DFT results

the gas-phase reaction GaMeCl2 → GaCl2 + Me was studied in a collision-limit estimate on PBE0-D3(BJ) (remark: not checked against measurements), where its upper bound on log10(k∞/s⁻¹) at 200 °C equals -16.0, its upper bound on log10(k∞/s⁻¹) at 300 °C equals -10.1 and its upper bound on log10(k∞/s⁻¹) at 400 °C equals -5.9.

Within PBE0-D3(BJ)//ωB97X-D3(BJ), gaseous AlH(SMe) (name: hydrido(methanethiolato)aluminium) (remark: not checked against measurements) is found to have an IP_vert of 7.76 eV, an AIE of 7.00 eV, an electron affinity at the fixed neutral geometry of 1.01 eV, an electron affinity (adiabatic) of 1.43 eV and an E(neutral) − E(anion) at the anion's equilibrium geometry of 1.71 eV.

A substitutional carbon impurity at the silicon site paired with a substitutional gallium impurity at the silicon site in α-quartz SiO2 in P3221, #154 (charge 0, spin 1/2, about C1 symmetry, nucleus: Si with 4 O at 1.61 to 1.62 Å, 3.52 Å from the atom with the most spin) was studied in r²SCAN on HSE06 geometries (remark: the isotropic part lacks core polarization), where its isotropic hyperfine interaction with the ²⁹Si nucleus equals 2.38 MHz and its anisotropic ²⁹Si hyperfine constant b (A∥ = a + 2b) equals -0.46 MHz.

Within r²SCAN, a Zn atom (bonded to 4 O; 3.70 Å from the defect) at an O vacancy (charge +2; the missing O was bonded to 4 Zn; nearest metals Zn at 2.4 Å, Zn at 2.5 Å, Zn at 2.5 Å, Zn at 2.6 Å and Zn at 2.8 Å) in amorphous In-Zn oxide (In:Zn = 1:3) (remark: not checked against measurements; a learned potential made the glass; without the cell's charged background, about 0.2 eV higher per unit of positive charge; with the core hole its sign may differ) is found to have an initial-state ΔBE(Zn 1s) vs. the Zn mean in the defect-free film of -0.44 eV and an initial-state Zn 1s core-level shift (CLS) from the same atom's binding energy in the pristine structure of 0.05 eV.

An In atom (bonded to 6 O; 3.08 Å from the defect) at interstitial H (charge -1; as a hydroxyl; nearest metals Ga at 2.4 Å, Zn at 2.5 Å, Zn at 2.5 Å, In at 2.6 Å and In at 3.1 Å) in low-density a-InGaZnO4 (ρ = 5.24 g/cm³) was studied in HSE06 on r²SCAN geometries (remark: such values missed their lab check, which had only other elements; a learned potential made the glass; metals trap two of the electrons, and in HSE06 such forms are almost never as stable as charge +1; includes a lasting rearrangement of the glass), where its C_Q(¹¹⁵In) equals -194 MHz.

Within r²SCAN, polar orthorhombic (Pca21) HfO2 with Zr on 50% of the cation sites (stress-free, one quasi-random Hf16Zr16O64 cell, single domain, axis 1 the long one and 3 along the polarization as counted from fluorite) (remark: not checked against measurements) is found to have an elastic stiffness C44 of 92 GPa, an elastic stiffness C55 of 89 GPa and an elastic stiffness C66 of 130 GPa.

Within RPBE//rev-vdW-DF2, the MoCl4/Mo(110) adsorption system (remark: the same calculation in rev-vdW-DF2 missed its lab check on binding energies; some starts fell apart, so it may be short-lived) is found to have a harmonic Gibbs free energy of adsorption at 10 Pa and 200 °C of -2.15 eV, a harmonic Gibbs free energy of adsorption at 10 Pa and 300 °C of -1.86 eV and a harmonic Gibbs free energy of adsorption at 10 Pa and 400 °C of -1.58 eV.

Within r²SCAN, a Ga atom (neighbours O at 1.77, 1.86 and 1.92 Å; H at 1.56 Å; nearest metal Ga at 2.94 Å; 1.56 Å from the defect) at an O vacancy holding two H (charge 0; as two H on metals; the missing O was bonded to 4 Ga; nearest metals Ga at 1.8 Å, Ga at 2.1 Å, Ga at 2.2 Å, Ga at 2.3 Å and Ga at 3.2 Å) in amorphous Ga2O3 (remark: not checked against measurements; a learned potential made the glass; with the core hole its sign may differ) is found to have an initial-state ΔBE(Ga 1s) vs. the Ga mean in the defect-free film of 0.04 eV and an initial-state Ga 1s core-level shift (CLS) from the same atom's binding energy in the pristine structure of 0.12 eV.